{"formula": "cubic Mg2Ge(3 3 1)", "xc": "r2SCAN", "E_surf [J/m^2]": 0.8}
{"formula": "Bi2Mn2O7", "sg": "Fd-3m", "xc": "r2SCAN+U", "formation enthalpy [eV/atom]": -1.6}
{"formula": "AgGeS", "sg": "P-3m1", "xc": "HSEsol", "computed band-gap energy [eV]": 0.0}
{"formula": "TlHg2Cl5", "sg": "P21/m", "xc": "r2SCAN+rVV10", "G-modulus [GPa]": 6, "modulus of elasticity [GPa]": 15}
{"formula": "BeGa2O4", "sg": "R-3", "xc": "HSE06", "computed minimum direct band gap [eV]": 4.96}
{"formula": "Ta2CS2", "sg": "P-3m1", "xc": "vdW-DF-cx", "average volume per atom [Å³ per atom]": 16}
{"formula": "strontianite (SrCO3)", "xc": "r2SCAN", "density [g/cc]": 3.80, "formation energy with respect to competing phases [meV/atom]": -455, "energy of cohesion [eV/atom]": 6.05, "experimental value": "density = 3.75 g/cm³ (strontianite, given as specific gravity)"}
{"formula": "RbMnP", "sg": "P4/nmm", "xc": "r2SCAN+rVV10", "bulk modulus [GPa]": 29}
{"formula": "NiPd2ZnAl2", "sg": "Pmc21", "xc": "r2SCAN", "hyperbolic bandwidth [eV]": 0.00, "chroma C*": 15, "lightness L*": 75, "color coordinate a*": 8, "CIE 1976 colour parameter b*": 12, "lowest principal plasma energy [eV]": 5.42}
{"formula": "Hg2TeI2", "sg": "P212121", "case": "temperature: 300", "xc": "Boltzmann equation in r2SCAN+rVV10", "r2SCAN+vdW average phonon linewidth-to-frequency ratio at 300 K [%]": 23.0}
{"formula": "KBiO2", "sg": "C2/c", "xc": "r2SCAN+rVV10", "magnetic moment [μB per atom]": 0.0}
{"formula": "CaGeN2", "sg": "Pca21", "xc": "r2SCAN", "highest piezoelectric coupling k² for thickness-longitudinal vibration [%]": 0.2, "highest longitudinal piezoelectric charge constant [pC/N]": 1.5, "maximum longitudinal piezoelectric constant e_33 [C/m2]": 0.27, "largest thin-film transverse piezoelectric coefficient e31,f [C/m2]": 0.47, "highest longitudinal piezoelectric g constant [mV m/N]": 13.6, "highest thin-film figure of merit for energy harvesting (e31,f²/ε) [GPa]": 1.8}
{"formula": "CsYHf2O6", "sg": "P-4", "xc": "r2SCAN0, of the electrons alone, at long wavelengths", "n": 1.725, "n_max − n_min": 0.090}
{"formula": "CsCl-type MgRh", "sg": "Pm-3m", "xc": "r2SCAN", "formation enthalpy [eV/atom]": -0.5}
{"formula": "HgZnSnTe4", "sg": "P-421m", "case": "temperature: 300, mass of: Hg, mass: 111.0", "xc": "Boltzmann equation in PET-MAD, on a structure that the potential relaxed and DFT didn't, with Hg's mass set to 111", "average κ_L at 300 K (MLIP, BTE, one element's mass modified) [W m-1 K-1]": 1.61, "phonon thermal conductivity κ_ph in the best heat-conducting direction at 300 K with the mass of one atomic species altered (Boltzmann transport, machine learning interatomic potential) [W m-1 K-1]": 1.72, "Boltzmann-transport lattice thermal conductivity κ_l along the poorest-conducting direction at 300 K from a machine-learned force field after mass substitution on one element [W m-1 K-1]": 1.56, "κ_L,max/κ_L,min at 300 K with the mass of one element altered (MLIP, BTE)": 1.10, "mean lattice thermal conductivity κ_l at 300 K from Boltzmann transport using an ML potential, with all elements monoisotopic and one assigned a different mass [W m-1 K-1]": 1.63, "mean frequency-normalised phonon broadening at 300 K from Boltzmann transport using an ML force field with one element's atomic mass artificially changed [%]": 1.97}
{"formula": "Sr2Ac3N3H4", "sg": "I4/mmm", "xc": "r2SCAN", "smallest separation ΔE_min to the next band for near-edge hole states [eV]": 0.00, "lowest hole effective mass in any crystal direction [m_0]": 0.53, "magnitude of the exchange splitting of the valence band edge [eV]": 0.00, "energy separation between the highest and second-highest valence bands at the VBM k-point [eV]": 0.00}
{"formula": "BiCu2O4", "sg": "Imma", "xc": "r2SCAN+U", "computed band-gap energy [eV]": 0.0}
{"formula": "GePN3", "sg": "Cc", "xc": "evGW0 from r2SCAN", "minimum direct band gap (evGW0) [eV]": 6.19}
{"formula": "Rb6ZnTl6Sn6", "sg": "R-3", "xc": "r2SCAN", "average volume per atom [Å³ per atom]": 38}
{"formula": "Hf2Zr2Os2PdPtSb4", "sg": "R3m", "xc": "r2SCAN", "density [g/cc]": 11.12, "formation energy with respect to competing phases [meV/atom]": 6, "energy of cohesion [eV/atom]": 5.86}
{"formula": "Bi2Hg4TaF12", "sg": "P1", "xc": "r2SCAN+rVV10", "formation enthalpy [eV/atom]": -2.3}
{"formula": "chalcopyrite CuGaTe2", "sg": "I-42d", "case": "carriers: holes", "xc": "PBEsol, with HSE06's band energies", "μ_p along the axis of maximum hole mobility, from full matrix elements [cm²/Vs]": 550, "basal-plane hole mobility (tetragonal, trigonal or hexagonal crystal) [cm²/Vs]": 510, "μ_h along c (tetragonal, trigonal or hexagonal) [cm²/Vs]": 550, "p-type weighted mobility μ_p(m_d*/m_0)^(3/2) [cm²/Vs]": 130, "momentum relaxation time τ_m for holes [fs]": 120, "abs(S) at n_h = 10¹⁸ cm⁻³ (same model) [μV/K]": 380}
{"formula": "ordered Mg0.5Hg0.25Cd0.25S(1 0 1)", "sg": "I-42m", "xc": "r2SCAN", "E_surf [J/m^2]": 0.7}
{"formula": "MnTcO3", "sg": "Pnma", "xc": "r2SCAN+U", "G-modulus [GPa]": 85, "modulus of elasticity [GPa]": 224}
{"formula": "FeAsS", "sg": "P21/c", "xc": "r2SCAN+rVV10", "formation enthalpy [eV/atom]": -0.4}
{"formula": "AgCuIn2S4", "sg": "P21", "xc": "r2SCAN", "density [g/cc]": 4.82, "formation energy with respect to competing phases [meV/atom]": 9, "energy of cohesion [eV/atom]": 3.52}
{"formula": "Ac2BeO4", "sg": "P21/c", "xc": "r2SCAN", "average volume per atom [Å³ per atom]": 14}
{"formula": "Sn13Te10S3", "sg": "R3", "case": "temperature: 300", "xc": "Boltzmann equation in PET-MAD, on a structure that the potential relaxed and DFT didn't", "coherence fraction κ_C/κ_L at 300 K (MLIP, BTE) [%]": 36.05, "MLIP-BTE ratio of four-phonon to total scattering for heat-conducting modes at T = 300 K [%]": 6.8, "MFP below which phonons contribute 50% of κ_lat at 300 K (ML potential, BTE) [nm]": 18.6, "κ_ph(300 K) along a from Boltzmann transport with a machine-learned force field [W m-1 K-1]": 0.99, "b-axis lattice thermal conductivity at 300 K (machine-learned interatomic potential, phonon BTE) [W m-1 K-1]": 0.99, "κ_L along c at 300 K (MLIP-BTE) [W m-1 K-1]": 0.71}
{"formula": "HgAu2O4", "sg": "I41/a", "xc": "r2SCAN+rVV10", "computed minimum direct band gap [eV]": 1.07}
{"formula": "KGaGeAs2", "sg": "R3m", "case": "temperature: 300", "xc": "Boltzmann equation in r2SCAN+rVV10", "direction-averaged lattice contribution to the thermal conductivity at 300 K from Boltzmann transport theory at the r2SCAN level [W m-1 K-1]": 6.38, "lattice thermal conductivity along the least conductive direction at 300 K (dispersion-corrected r2SCAN) [W m-1 K-1]": 3.64, "κ_L,max/κ_L,min (r2SCAN+vdW, 300 K)": 2.1, "r2SCAN+vdW average phonon linewidth-to-frequency ratio at 300 K [%]": 1.1, "proportion of κ_L due to wave-like phonon tunnelling at 300 K (Boltzmann equation, r2SCAN) [%]": 1.55}
{"formula": "Cr2GaB", "sg": "P63/mmc", "xc": "r2SCAN", "largest atomic magnetic moment [Bohr magnetons]": 1.00, "magnetization [T]": 0.00, "unsigned degree of spin polarisation at E_F [%]": 0.00, "energy gain of the FM state over the most stable alternative spin configuration [meV per magnetic atom]": -29}
{"formula": "Ba4Mn3O10", "sg": "Cmce", "xc": "r2SCAN+U", "bulk modulus [GPa]": 111}